First-principles data

We ran r²SCAN on HoFe2Ge2 (I4/mmm) and found that its B0 is 116 GPa.
We ran r²SCAN on Cr3NiSi4 (chromium nickel silicide) (R3, #146) and found that its B0 is 155 GPa.
We ran r²SCAN on Ba2ThZr4N8 (barium thorium zirconium nitride) (I4/mmm, #139) and found that its B0 is 161 GPa.
We ran r²SCAN on Ir4GaAl2 (I4/mmm) and found that its B0 is 259 GPa.
When BaFeZnAs2 (barium iron zinc arsenide) (P4/nmm, #129) is calculated with r²SCAN, the B0 is 58 GPa.
We ran r2SCAN+rVV10 on MnIn2Te3Se (Pmm2, #25) and found that its B0 is 27 GPa.
When Mo2AlC MAX phase is calculated with r²SCAN, the B0 is 209 GPa.
When Ni3Mn9O16 (P1) is calculated with r2SCAN+U, the B0 is 175 GPa.
We ran r²SCAN on Nb3Mn20C6 (Fm-3m) and found that its B0 is 139 GPa.
When TaNbC2 (tantalum niobium carbide) (R-3m, #166) is calculated with r²SCAN, the B0 is 325 GPa.
When Cu3Fe3Sc5CrO15 (P31m, #157) is calculated with r2SCAN+U, the B0 is 166 GPa.
When NiBeB (nickel beryllium boride) (Pnma, #62) is calculated with r²SCAN, the B0 is 226 GPa.
We ran r²SCAN on ZnSiO3 (Cm, #8) and found that its B0 is 77 GPa. Experiment gives ZnSiO3 (high-pressure P21/c clinopyroxene) a bulk modulus of 68 GPa (K0 of high-pressure phase).
We ran PBEsol on antiperovskite Mn3GaC and found that its B0 is 240 GPa.
We ran r2SCAN+rVV10 on Th2IrTe (P63/mmc) and found that its B0 is 89 GPa.
We ran r²SCAN on Li3CoPt4 (I4/mmm) and found that its B0 is 135 GPa.